Task: estimate the MACE-MPA-0 (machine-learned potential) result for a neutral Nb-on-Ta antisite defect (Nb_Ta) (next to 8 Ta) in Ta8Nb intermetallic (space group I4/mmm, #139) (niobium-rich, 27 atoms/cell).
Answer: defect formation energy 0.0 eV